DFT results

Formula  Space group  System  Theory  Remark  Result
MgLa2TiO6  P21/c  Lu substituting for La, 1 in 8  HSE06  doubtful: the cell isn't fully relaxed  calculated max. energy gap near EF 5.027 eV; calculated highest occupied to lowest unoccupied eigenvalue gap 5.027 eV
In2Al3PSb4  Imm2  neutral Al vacancy (site 2 of 3), 50-atom cell  HSEsol  -  calculated max. energy gap near EF 0.732 eV; maximum spin magnetic moment on a single atom 0.042 μB